MgHgZnTe$_3$ (space group Imm2) was studied in PET-OMat-S (machine-learned potential), where its volume equals 33.5 Å³ per atom.